First-principles data

Crystal & System & Functional & Remark & Result \\
\hline
Ge-doped wurtzite AlN with Ge on 18.8% of cation sites and charge-compensating vacancies on 6.25% of cation sites & stress-free, Al36Ge9N48 SQS supercell, one configuration & DFT-r2SCAN & the same calculation in HSE06 missed its lab check & calculated energy gap (counting any defect levels) 2.96 eV \\
wurtzite-type AlN with scandium on 25% of the cation sites, segregated to every second (0001) plane & Al36Sc12N48 cell at zero stress, uniform ferroelectric switching through the h-BN-like structure & HSE06 on r²SCAN+rVV10 geometries & - & calculated energy gap (at the transition state) 3.67 eV \\
calcium-doped wurtzite ZnO (33.3% of cation sites) & stress-free, Zn32Ca16O48 SQS supercell, one configuration & r²SCAN+rVV10 & the same calculation in HSE06 missed its lab check & calculated energy gap (counting any defect levels) 2.07 eV \\
non-polar orthorhombic (Pbcn) Hf0.5Zr0.5O2 with Ce on 6.25% of the cation sites & clamped to the polar phase's (001) plane at 0% biaxial strain, in its own lowest orientation, one quasi-random Hf15Zr15Ce2O64 cell & r²SCAN+rVV10 & not checked against measurements & calculated energy gap (counting any defect levels) 2.44 eV \\
TiO2 in the rutile structure with Al on 2 of the Ti sites and 1 O site left vacant in 16 formula units & lowest arrangement found, (110) film strained 50% of the way to the lattice of IrO2, space group Cm & DD-PBE0 on r²SCAN+rVV10 geometries & not checked against measurements; the rutile cell can't hold a distortion that may lower it; for one orientation of the dopants & calculated energy gap 3.38 eV \\
Ti-doped tetragonal Hf0.5Zr0.5O2 (P42/nmc) with 6.25% of the cation sites substituted & epitaxially strained to the (111) plane of the polar phase at +1% biaxial strain, in its own lowest-energy orientation, single Hf15Zr15Ti2O64 SQS & HSE06 on r²SCAN+rVV10 geometries & not checked against measurements & calculated energy gap (counting any defect levels) 5.10 eV \\
zinc-blende-type AlN alloyed with Zn and Si at cation fractions of 4.17% and 4.17%, respectively & stress-free, Al44Zn2Si2N48 SQS supercell, one configuration & r²SCAN+rVV10 & the same calculation in HSE06 missed its lab check & calculated energy gap (counting any defect levels) 2.60 eV \\
the 180° domain wall on (10-10) in wurtzite CuBr & the zigzag inversion boundary IDB*, at -3% biaxial strain across the polar axis & HSE06 on r²SCAN+rVV10 geometries & not checked against measurements; small changes of the gap are unreliable & calculated energy gap (of a single domain, on the supercell's k-mesh) 2.21 eV; calculated energy gap (with the walls, on the supercell's k-mesh) 2.13 eV; VBM position relative to the single-domain VBM -0.04 eV; change in conduction band minimum from the single-domain value -0.12 eV \\
gallium-doped wurtzite Al0.67Sc0.33N (8.33% of cation sites) & film orientation (0001), +1% biaxial strain, Al28Sc16Ga4N48 simulation cell, one quasi-random structure & r²SCAN+rVV10 & the same calculation in HSE06 missed its lab check & calculated energy gap (counting any defect levels) 3.46 eV \\
anatase TiO2 with 1 Sc for Ti and 1 F for O in 8 formula units & lowest arrangement found, stress-free, space group Cmm2 & HSE06 on r²SCAN+rVV10 geometries & not checked against measurements & calculated energy gap 3.70 eV \\
scandium-doped wurtzite AlN (8.33% of cation sites) & film orientation (0001), +3% biaxial strain, Al44Sc4N48 simulation cell, one quasi-random structure & HSE06 on r²SCAN+rVV10 geometries & this method missed its lab check & calculated energy gap (counting any defect levels) 4.85 eV \\
180° DW on (10-10) in wurtzite-type ZnSe & zigzag inversion domain boundary of IDB* type, (0001) biaxial strain of -3% & r²SCAN+rVV10 & not checked against measurements; small changes of the gap are unreliable & calculated energy gap (of a single domain, on the supercell's k-mesh) 1.89 eV; calculated energy gap (with the walls, on the supercell's k-mesh) 1.96 eV; VBM position relative to the single-domain VBM -0.01 eV; change in conduction band minimum from the single-domain value 0.05 eV \\
yttrium-doped wurtzite Al0.83Sc0.17N (2.08% of cation sites) & stress-free, Al39Sc8YN48 SQS supercell, one configuration & DFT-HSE06 & this method missed its lab check & calculated energy gap (counting any defect levels) 5.08 eV \\
Be-substituted ZnO in the layered hexagonal phase, kept flat, with Be at 4.17% cation-site occupancy & stress-free, Zn46Be2O48 SQS supercell, one configuration & DFT-r2SCAN & the same calculation in HSE06 missed its lab check & calculated energy gap (counting any defect levels) 1.61 eV \\
Y/F co-substituted polar orthorhombic HfO2, Y at 12.5% of the cation sublattice and F at 6.25% of the anion sublattice & zero stress, single Hf28Y4O60F4 SQS, lowest-energy unconstrained switching path found, 32 f.u. reversed & HSE06 on r²SCAN+rVV10 geometries & - & calculated energy gap (at the transition state) 6.02 eV \\
α-PbO2-type TiO2 with 3 Hf for Ti in 8 formula units & one quasi-random cell, stress-free, space group P1 & HSE06 on r²SCAN+rVV10 geometries & not checked against measurements; the α-PbO2-type cell's phonons weren't tested & calculated energy gap 4.55 eV \\
180° DW on (21-30) in wurtzite-type MgS & IDB* structure, kink-kink separation 2.5 cells, kink-mediated wall motion using the existing kinks, ε_biax = +3% (⊥ polar axis) & HSE06 on r²SCAN+rVV10 geometries & not checked against measurements; small changes of the gap are unreliable & calculated energy gap (of a single domain, on the supercell's k-mesh) 4.13 eV; calculated energy gap (with the walls, on the supercell's k-mesh) 4.10 eV; VBM position relative to the single-domain VBM 0.04 eV; change in conduction band minimum from the single-domain value 0.00 eV \\
perovskite SrTiO3 with 1 Zr for Ti in 4 formula units & (110) film at -2% biaxial strain, space group P1 & HSE06 on r²SCAN+rVV10 geometries & not checked against measurements; for one orientation of the dopants & calculated energy gap 3.93 eV \\
wurtzite Al0.67Sc0.33N with In on 4.17% of the cation sites & stress-free, one quasi-random Al30Sc16In2N48 cell, lowest unconstrained path found for polarization reversal in 48 formula units & HSE06 on r²SCAN+rVV10 geometries & - & calculated energy gap (at the transition state) 4.12 eV \\
perovskite SrTiO3 & (001) film at 0% biaxial strain, space group Cc & HSE06 on r²SCAN+rVV10 geometries & not checked against measurements; its symmetry isn't settled & calculated energy gap 3.51 eV \\
wurtzite AlN with Gd on 8.33% of the cation sites & (0001) film at +3% biaxial strain, one quasi-random Al44Gd4N48 cell & HSE06 on r²SCAN+rVV10 geometries & this method missed its lab check; 4f levels left out & calculated energy gap (counting any defect levels) 4.55 eV \\
monoclinic (P21/c) Hf0.5Zr0.5O2 with La on 12.5% and Ge on 6.25% of cation sites and compensating vacancies on 3.12% of O sites & stress-free, Hf13Zr13La4Ge2O62 SQS supercell, one configuration & DFT-PBEsol & not checked against measurements & calculated energy gap (counting any defect levels) 3.29 eV \\
tetragonal (P42/nmc) Hf0.5Zr0.5O2 with Gd on 6.25% of the cation sites, Ti on 3.12% of the cation sites and compensating vacancies on 1.56% of the O sites & stress-free, one quasi-random Zr15Hf14Gd2TiO63 cell & HSE06 on r²SCAN+rVV10 geometries & not checked against measurements; 4f levels left out & calculated energy gap (counting any defect levels) 5.30 eV \\
monoclinic (P21/c) HfO2 & clamped to the polar phase's (001) plane at -2% biaxial strain, in its own lowest orientation & HSE06 on r²SCAN+rVV10 geometries & not checked against measurements & calculated energy gap 5.79 eV \\
wurtzite AlN with substitutional Zn (2.08% of cations) and substitutional O (2.08% of anions) & zero stress, single Al47ZnN47O SQS, lowest-energy unconstrained switching path found, 48 f.u. reversed & HSE06 on r²SCAN+rVV10 geometries & - & calculated energy gap (at the transition state) 4.86 eV \\
antipolar orthorhombic (Pbca) Hf0.5Zr0.5O2 with Si on 3.12% of the cation sites & stress-free, one quasi-random Zr16Hf15SiO64 cell & HSE06 on r²SCAN+rVV10 geometries & not checked against measurements & calculated energy gap (counting any defect levels) 5.37 eV \\
sphalerite-type ZnO with Ca occupying 4.17% of the cation sublattice & stress-free, Zn46Ca2O48 SQS supercell, one configuration & DFT-PBEsol & the same calculation in HSE06 missed its lab check & calculated energy gap (counting any defect levels) 0.75 eV \\
rutile TiO2 with 1 Dy for Ti and 1 interstitial H in 8 formula units & lowest arrangement found, stress-free, space group P1 & DD-PBE0 on r²SCAN+rVV10 geometries & not checked against measurements; 4f levels left out & calculated energy gap 3.63 eV \\
polar orthorhombic (Pca21) Hf0.5Zr0.5O2 with Ge on 6.25% of the cation sites & (001) film under -1% biaxial strain, one quasirandom Hf15Zr15Ge2O64 supercell, lowest of the unconstrained polarization-reversal paths found, 32 f.u. reversed & HSE06 on r²SCAN+rVV10 geometries & - & calculated energy gap (at the transition state) 5.69 eV \\
layered hexagonal (held flat) AlN with Sc on 33.3% of the cation sites & clamped to the wurtzite phase's (0001) plane at -3% biaxial strain, one quasi-random Al32Sc16N48 cell & HSE06 on r²SCAN+rVV10 geometries & this method missed its lab check & calculated energy gap (counting any defect levels) 2.62 eV \\
perovskite polymorph of SrTiO3 & (110) film coherently strained to BaSnO3, space group Cc & r²SCAN+rVV10 & not checked against measurements & calculated energy gap 2.90 eV \\
polar orthorhombic (Pca21) HfO2 with Sr on 3.12% of the cation sites and compensating vacancies on 1.56% of the O sites & epitaxially strained to the (111) plane of the polar phase at +2% biaxial strain, in its own lowest-energy orientation, single Hf31SrO63 SQS & HSE06 on r²SCAN+rVV10 geometries & not checked against measurements & calculated energy gap (counting any defect levels) 5.30 eV \\